lithium metaborate (space group Pna21, #33)
functional: r²SCAN, at 0 K, by one route
spontaneous polarization P_s: 7.0 μC/cm²